Computed values

* Sr2TbAlSe5 [Cmc21], Tb on Sr's site, site 4a at 0 0.12 0.36, in the growth that favours it most: r2SCAN+rVV10 with HSE06 band edges (remark: further charges may be stable) formation energy at the VBM for charge state +1 -1.42 eV, formation energy at the VBM for charge state 0 1.00 eV